Computed values

Calculations on substitutional Co on Rh sites at the RhAl(110)/O-terminated α-quartz SiO2(0001) coincidence interface (substituting on the most compressed Rh site, one solute atom per 1.25 nm², matched at 10:6 surface cells, rotated by 0°, SiO2 strained by 0.9% and -1.1%) with DFT-r2SCAN (remark: not checked against measurements; an idealized interface, with no sites tried inside the SiO2; the partner has distorted) yield a segregation energy from a substitutional site in bulk RhAl (negative if bound) of 0.12 eV.
Calculations on Sn substituting for Rh at the Σ5 (310)[001] symmetric tilt grain boundary in RhAl with the CsCl structure (substituting for Rh 2.1 Å from the boundary plane, one solute atom per 0.84 nm²) with DFT-r2SCAN (remark: not checked against measurements) yield a segregation energy from a substitutional site in bulk RhAl (negative if bound) of -1.54 eV.